1. Ni2Si(001) grown on Ti2AlC(0001): r²SCAN+rVV10 work of separation 4.52 J/m², shortest distance across 2.28 Å, contact potential -0.174 eV
2. Ge(110) grown on SiB3(110): r²SCAN+rVV10 work of separation 2.42 J/m², shortest distance across 2.03 Å, interface dipole 0.451 eV